Computed values

Q: What does PBEsol at r2SCAN's lattice give for the Se_Si-Oᵢ complex in Si (q = 0, point group Cs)?
A: The mean distance from O to 2 Si neighbours (for the defect's O, 64-site cell, one k-point) is 1.634 Å.

Task: estimate the PBEsol at r2SCAN's lattice result for the C_Si-O_N complex in β-Si₃N₄ (charge state -2, C1 symmetry).
Answer: mean distance from O to 2 Si neighbours (for the defect's O) 1.627 Å and mean distance from C to 2 N neighbours (for the defect's C) 1.444 Å